crystal & system & functional & net spin magnetization summed over all Ca sites [electrons] & net spin magnetization summed over all O sites [electrons] & net spin magnetization summed over all Sn sites [electrons] \\
\hline
tetragonal rutile tin(IV) oxide & substitutional Ca on the Sn site (Ca$_\text{Sn}$), charge state 0, spin S = 1, roughly C2v local symmetry & HSE & -0.01 & 2.04 & -0.03 \\